formula & space group & functional & result \\
\hline
cubic HfB4H16 & P-43m, #215 & r2SCAN+rVV10 & me* (DOS) 2.4 m_e; NC (300 K) 9.2e+19 per cm³; energy offset of the second conduction band from the first 0.00 eV; hole effective mass 1.7 m_e; density of states effective mass of holes 3.4 m_e; NV (300 K) 1.6e+20 per cm³ \\
tetragonal BiLuO4 & I41/a, #88 & r²SCAN & me* (DOS) 0.31 m_e; NC (300 K) 4.3e+18 per cm³; energy offset of the second conduction band from the first 1.72 eV; hole effective mass 3.7 m_e; density of states effective mass of holes 8.9 m_e; NV (300 K) 6.7e+20 per cm³ \\
trigonal PrGeBO5 & P31, #144 & r²SCAN & me* (DOS) 0.53 m_e; NC (300 K) 9.6e+18 per cm³; energy offset of the second conduction band from the first 1.03 eV; hole effective mass 3.2 m_e; density of states effective mass of holes 5.1 m_e; NV (300 K) 2.9e+20 per cm³ \\
rhombohedral PmFrSe2 & R-3m, #166 & r2SCAN+rVV10 & me* (DOS) 1.2 m_e; NC (300 K) 3.2e+19 per cm³; energy offset of the second conduction band from the first 2.05 eV; hole effective mass 0.84 m_e; density of states effective mass of holes 1.7 m_e; NV (300 K) 5.6e+19 per cm³ \\
monoclinic CuFrCl3 & C2/c, #15 & r2SCAN+rVV10 & me* (DOS) 7.8 m_e; NC (300 K) 5.4e+20 per cm³; energy separation to the next conduction band of the same spin 0.00 eV; hole effective mass 5.7 m_e; density of states effective mass of holes 6.0 m_e; NV (300 K) 3.7e+20 per cm³ \\
trigonal IrAcNa2H8 & P-3m1, #164 & r²SCAN & me* (DOS) 1.4 m_e; NC (300 K) 4e+19 per cm³; energy offset of the second conduction band from the first 1.08 eV; hole effective mass 0.61 m_e; density of states effective mass of holes 1.6 m_e; NV (300 K) 5e+19 per cm³ \\
Tl2PtU3O12 & R-3m & r²SCAN & me* (DOS) 10 m_e; NC (300 K) 8.2e+20 per cm³; energy offset of the second conduction band from the first 0.01 eV; hole effective mass 1.6 m_e; density of states effective mass of holes 1.7 m_e; NV (300 K) 5.4e+19 per cm³ \\
triclinic CoZnGe2O6 & P-1, #2 & r2SCAN+U & me* (DOS) 0.32 m_e; NC (300 K) 4.6e+18 per cm³; energy separation to the next conduction band of the same spin 1.40 eV; density of states effective mass of holes 21 m_e; NV (300 K) 2.5e+21 per cm³; E(VB) − E(VB−1) in the spin channel of the valence-band maximum 0.01 eV \\
monoclinic ZrLi2GeS4 & P2/m, #10 & r²SCAN & me* (DOS) 0.98 m_e; NC (300 K) 2.4e+19 per cm³; energy offset of the second conduction band from the first 1.55 eV; hole effective mass 0.45 m_e; density of states effective mass of holes 0.75 m_e; NV (300 K) 1.6e+19 per cm³ \\
hexagonal Zn3TbAs3 & P63/mmc, #194 & r²SCAN & me* (DOS) 1.8 m_e; NC (300 K) 6.1e+19 per cm³; energy offset of the second conduction band from the first 0.00 eV; hole effective mass 0.38 m_e; density of states effective mass of holes 0.64 m_e; NV (300 K) 1.3e+19 per cm³ \\
triclinic GdNaP2S6 & P-1, #2 & r²SCAN & me* (DOS) 21 m_e; NC (300 K) 2.4e+21 per cm³; energy separation to the next conduction band of the same spin 0.00 eV; energy of the opposite-spin conduction band minimum above the CBM 0.26 eV; hole effective mass 2.1 m_e; density of states effective mass of holes 3.3 m_e \\
Fr4MnSb2Cl12 & R-3m & r2SCAN+U+rVV10 & me* (DOS) 1.3 m_e; NC (300 K) 3.8e+19 per cm³; energy separation to the next conduction band of the same spin 0.18 eV; hole effective mass 1.5 m_e; density of states effective mass of holes 2.8 m_e; NV (300 K) 1.2e+20 per cm³ \\
NaLiFe2Si4O12 & C2 & r2SCAN+U & me* (DOS) 22 m_e; NC (300 K) 2.6e+21 per cm³; energy separation to the next conduction band of the same spin 0.00 eV; hole effective mass 3.6 m_e; density of states effective mass of holes 4.3 m_e; NV (300 K) 2.3e+20 per cm³ \\
triclinic Np3LiRb2S8 & P1, #1 & r2SCAN+rVV10 & me* (DOS) 4.9 m_e; NC (300 K) 2.8e+20 per cm³; energy separation to the next conduction band of the same spin 0.16 eV; energy of the opposite-spin conduction band minimum above the CBM 1.08 eV; hole effective mass 4.8 m_e; density of states effective mass of holes 3.8 m_e \\
TcH3C2O2Cl2 & P-1 & r2SCAN+rVV10 & me* (DOS) 18 m_e; NC (300 K) 1.9e+21 per cm³; energy separation to the next conduction band of the same spin 0.00 eV; hole effective mass 6.6 m_e; density of states effective mass of holes 7.4 m_e; NV (300 K) 5e+20 per cm³ \\
K4YAc3O8 & R-3m & r²SCAN & me* (DOS) 0.44 m_e; NC (300 K) 7.3e+18 per cm³; energy offset of the second conduction band from the first 0.22 eV; hole effective mass 1.7 m_e; density of states effective mass of holes 3.1 m_e; NV (300 K) 1.4e+20 per cm³ \\
triclinic C18H13BF2N2O3 & P-1, #2 & r2SCAN+rVV10 & me* (DOS) 10 m_e; NC (300 K) 8.4e+20 per cm³; energy offset of the second conduction band from the first 0.00 eV; hole effective mass 7.9 m_e; density of states effective mass of holes 9.1 m_e; NV (300 K) 6.9e+20 per cm³ \\
TlMn2SnO6 & P1 & r2SCAN+U & me* (DOS) 0.30 m_e; NC (300 K) 4.1e+18 per cm³; energy separation to the next conduction band of the same spin 1.29 eV; hole effective mass 6.1 m_e; density of states effective mass of holes 8.0 m_e; NV (300 K) 5.7e+20 per cm³ \\
monoclinic Dy5B2O6F9 & C2/c, #15 & r²SCAN & me* (DOS) 1.1 m_e; NC (300 K) 2.9e+19 per cm³; energy offset of the second conduction band from the first 0.26 eV; hole effective mass 6.4 m_e; density of states effective mass of holes 11 m_e; NV (300 K) 9e+20 per cm³ \\
Rb2CeS2Cl2 & I4/mmm & r2SCAN+rVV10 & me* (DOS) 41 m_e; NC (300 K) 6.7e+21 per cm³; energy offset of the second conduction band from the first 0.05 eV; hole effective mass 0.71 m_e; density of states effective mass of holes 1.8 m_e; NV (300 K) 6e+19 per cm³ \\
rhombohedral SnCaN2 & R-3m, #166 & r²SCAN & me* (DOS) 0.20 m_e; NC (300 K) 2.3e+18 per cm³; energy offset of the second conduction band from the first 2.24 eV; hole effective mass 0.79 m_e; density of states effective mass of holes 2.9 m_e; NV (300 K) 1.2e+20 per cm³ \\
monoclinic Pu2BiTl3Se6 & C2/m, #12 & r2SCAN+rVV10 & me* (DOS) 7.7 m_e; NC (300 K) 5.3e+20 per cm³; energy separation to the next conduction band of the same spin 0.02 eV; hole effective mass 6.3 m_e; density of states effective mass of holes 4.3 m_e; NV (300 K) 2.2e+20 per cm³ \\
Li2LaAlO4 & I-42m & r²SCAN & me* (DOS) 1.2 m_e; NC (300 K) 3.2e+19 per cm³; energy offset of the second conduction band from the first 0.13 eV; hole effective mass 2.4 m_e; density of states effective mass of holes 3.4 m_e; NV (300 K) 1.6e+20 per cm³ \\
NaNiF4 & P21/c & r2SCAN+U & me* (DOS) 15 m_e; NC (300 K) 1.4e+21 per cm³; energy separation to the next conduction band of the same spin 0.00 eV; energy of the opposite-spin conduction band minimum above the CBM 1.38 eV; hole effective mass 4.9 m_e; density of states effective mass of holes 4.8 m_e \\